According to r²SCAN, Ti2Nb3Ru in P63/mmc has an occupation n_3d per Ti atom of 2.7, an occupied Ti 3d band center relative to the Fermi level of -1.08 eV, an occupation n_4d per Nb atom of 4.3, an occupied Nb 4d band center relative to the Fermi level of -2.00 eV, an occupation n_4d per Ru atom of 7.3 and an occupied Ru 4d band center relative to the Fermi level of -2.95 eV. According to r²SCAN, LuNiGe in Pnma, orthorhombic has an occupation n_4s per Ge atom of 1.3, an occupied Ge 4s band center relative to the Fermi level of -9.17 eV, an occupation n_4p per Ge atom of 3.2 and an occupied Ge 4p band center relative to the Fermi level of -3.13 eV. According to r2SCAN+rVV10, C22H12S4 in P-1 has an occupation n_2p per C atom of 3.1, an occupation n_1s per H atom of 0.7, a hydrogen 1s band centre (filled states only, valence band top at zero) of -7.06 eV, an occupation n_3p per S atom of 3.9 and a sulfur 3p band centre (filled states only, valence band top at zero) of -4.89 eV. According to r²SCAN, Li2Mg2IrAuIn2 in P-4m2, tetragonal has an occupation n_5p per In atom of 3.0 and an occupied In 5p band center relative to the Fermi level of -2.89 eV. At the r²SCAN level, Ba2Pd2Ga3 in C2/m, monoclinic shows an occupation n_4p per Ga atom of 2.4 and an occupied Ga 4p band center relative to the Fermi level of -2.57 eV. According to r2SCAN+rVV10, AgAu2SnTe4 in I-42m, tetragonal has an occupation n_4d per Ag atom of 9.8, an occupied Ag 4d band center relative to the Fermi level of -4.25 eV, an occupation n_5d per Au atom of 9.7, an occupied Au 5d band center relative to the Fermi level of -4.07 eV, an occupation n_5s per Sn atom of 1.5 and an occupied Sn 5s band center relative to the Fermi level of -7.95 eV. At the r²SCAN level, Gd3Co3Ga in Cmcm, orthorhombic shows an occupation n_5d per Gd atom of 2.2, an occupied Gd 5d band center relative to the Fermi level of -2.04 eV, an occupation n_4f per Gd atom of 7.0, an occupied Gd 4f band center relative to the Fermi level of -5.29 eV, an occupation n_3d per Co atom of 7.8 and an occupied Co 3d band center relative to the Fermi level of -2.23 eV. At the r²SCAN level, Na3NpZr2S6 in C2/m, monoclinic shows an occupation n_6d per Np atom of 2.3, an occupation n_5f per Np atom of 4.1, an occupied Np 5f band center relative to the Fermi level of -1.48 eV, an occupation n_4d per Zr atom of 2.8, an occupation n_3p per S atom of 4.8 and an occupied S 3p band center relative to the Fermi level of -4.39 eV. According to r²SCAN, Mg2VNi3Bi3 in Cc, monoclinic has an occupation n_3d per V atom of 3.8, a vanadium 3d band centre (filled states only, valence band top at zero) of -1.84 eV, an occupation n_3d per Ni atom of 9.0, a nickel 3d band centre (filled states only, valence band top at zero) of -2.03 eV, an occupation n_6s per Bi atom of 1.8 and a bismuth 6s band centre (filled states only, valence band top at zero) of -11.66 eV. At the r²SCAN level, Fe14CoAl in Cmmm, orthorhombic shows an occupation n_3d per Fe atom of 6.8, an occupied Fe 3d band center relative to the Fermi level of -2.43 eV, an occupation n_3d per Co atom of 7.7, an occupied Co 3d band center relative to the Fermi level of -2.73 eV, an occupation n_3p per Al atom of 2.8 and an occupied Al 3p band center relative to the Fermi level of -3.89 eV. At the r²SCAN level, Au2ZnGa2 in P63/mmc shows an occupation n_5d per Au atom of 9.6, an occupied Au 5d band center relative to the Fermi level of -5.25 eV, an occupation n_3d per Zn atom of 10, an occupied Zn 3d band center relative to the Fermi level of -7.34 eV, an occupation n_4s per Ga atom of 1.3 and an occupied Ga 4s band center relative to the Fermi level of -6.22 eV. According to r2SCAN+rVV10, C12H14O3 in P-1, triclinic has an occupation n_2p per C atom of 2.8, a carbon 2p band centre (filled states only, valence band top at zero) of -4.26 eV, an occupation n_1s per H atom of 0.7, a hydrogen 1s band centre (filled states only, valence band top at zero) of -5.26 eV, an occupation n_2p per O atom of 4.5 and an oxygen 2p band centre (filled states only, valence band top at zero) of -3.63 eV. According to r²SCAN, Ca3PdZn3 in C2/m, monoclinic has an occupation n_4d per Pd atom of 9.7, an occupied Pd 4d band center relative to the Fermi level of -3.06 eV, an occupation n_3d per Zn atom of 10 and an occupied Zn 3d band center relative to the Fermi level of -7.35 eV. At the r²SCAN level, Y3Pd2Si3 in Cmcm shows an occupation n_4d per Y atom of 2.0, an occupied Y 4d band center relative to the Fermi level of -2.54 eV, an occupation n_4d per Pd atom of 9.2, an occupied Pd 4d band center relative to the Fermi level of -3.76 eV, an occupation n_3p per Si atom of 3.1 and an occupied Si 3p band center relative to the Fermi level of -2.80 eV. According to r²SCAN, LaTi2Ir2 in I4/mmm has an occupation n_5d per La atom of 2.2, an occupied La 5d band center relative to the Fermi level of -2.39 eV, an occupation n_4f per La atom of 0.2, an occupied La 4f band center relative to the Fermi level of -2.11 eV, an occupation n_3d per Ti atom of 2.8 and an occupied Ti 3d band center relative to the Fermi level of -2.19 eV. According to r²SCAN, NbVMo6 in Amm2, orthorhombic has an occupation n_4d per Nb atom of 4.2, an occupied Nb 4d band center relative to the Fermi level of -2.56 eV, an occupation n_3d per V atom of 3.8, an occupied V 3d band center relative to the Fermi level of -1.79 eV, an occupation n_4d per Mo atom of 5.2 and an occupied Mo 4d band center relative to the Fermi level of -2.62 eV. According to r2SCAN+rVV10, C10H10Br2Cl6N2Sn in P21/c, monoclinic has an occupation n_2p per N atom of 3.5, a nitrogen 2p band centre (filled states only, valence band top at zero) of -6.70 eV, an occupation n_1s per H atom of 0.6, a hydrogen 1s band centre (filled states only, valence band top at zero) of -5.79 eV, an occupation n_5s per Sn atom of 1.1 and a tin 5s band centre (filled states only, valence band top at zero) of -7.69 eV. According to r²SCAN, Ba8Bi4O17 in Cm, monoclinic has an occupation n_2p per O atom of 5.2 and an oxygen 2p band centre (filled states only, valence band top at zero) of -2.23 eV. According to r²SCAN, Y2Si(PO4)2(P2O7) in P21212, orthorhombic has an occupation n_2p per O atom of 5.0 and an oxygen 2p band centre (filled states only, valence band top at zero) of -2.73 eV. According to r2SCAN+U, CuV6O15 in P-1 has an occupation n_3d per Cu atom of 9.4, an occupied Cu 3d band center relative to the Fermi level of -1.80 eV, an occupation n_3d per V atom of 2.9, an occupied V 3d band center relative to the Fermi level of -4.92 eV, an occupation n_2p per O atom of 4.8 and an occupied O 2p band center relative to the Fermi level of -4.41 eV. At the r²SCAN level, Cu2AuIn in Pmmn, orthorhombic shows an occupation n_5p per In atom of 2.7 and an occupied In 5p band center relative to the Fermi level of -3.90 eV. At the r²SCAN level, Sc2Fe5AlB2 in P4/mbm, tetragonal shows an occupation n_2p per B atom of 2.8 and an occupied B 2p band center relative to the Fermi level of -3.92 eV. According to r2SCAN+rVV10, Au3NbTe2Se2 in Cmm2, orthorhombic has an occupation n_5p per Te atom of 4.3, a tellurium 5p band centre (filled states only, valence band top at zero) of -3.31 eV, an occupation n_4p per Se atom of 4.5 and a selenium 4p band centre (filled states only, valence band top at zero) of -3.76 eV. At the r2SCAN+U level, Bi2VO5 in Ama2, orthorhombic shows an occupation n_2p per O atom of 4.9 and an oxygen 2p band centre (filled states only, valence band top at zero) of -4.10 eV.